Computed values

| Formula | Symmetry | Functional | Result |
|---|---|---|---|
| Ni₃VP₄O₁₆ | Pm | HSE06 hybrid DFT | calculated smallest direct band-gap energy Eg,dir 0.30 eV |
| Ga₆MgLa | Pmm2 | r2SCAN meta-GGA | imaginary part of the interband dielectric function at 0.5 eV 166; imaginary part of the interband dielectric function at 0.75 eV 108; imaginary part of the interband dielectric function at 1 eV 77; imaginary part of the interband dielectric function at 1.25 eV 53; imaginary part of the interband dielectric function at 1.5 eV 41; imaginary part of the interband dielectric function at 2 eV 29 |